| compound | space group | system | method | remark | result |
|---|---|---|---|---|---|
| cubic AlRu | Pm-3m, no. 221 | aluminum self-interstitial | PBEsol | not checked against measurements; its lowest form is Al on Ru's site plus Ru interstitial; uses lower magnetic states in which it wasn't relaxed | effective formation energy (stoichiometric crystal at 300 °C) 5.56 eV; binding energy (positive if they attract) (Al on Ru's site and Ru interstitial) 1.08 eV |
| PtAl | P213 | Al vacancy | PBEsol | the same calculation in r2SCAN missed its lab check on diffusion in compounds | effective formation energy (stoichiometric crystal at 300 °C) 1.83 eV |
| ScAl | Pm-3m | Sc on Al's site paired with one Al vacancy | RPBE | the same calculation in r2SCAN missed its lab check on diffusion in compounds | effective formation energy (stoichiometric crystal at 300 °C) 1.51 eV |
| the Rh adatom on Rh/Si-terminated B20 RhSi(100) | - | ideal cut, lowest-energy termination | r2SCAN | not checked against measurements | effective formation energy (against the bulk, stoichiometric crystal at 300 °C) 1.15 eV |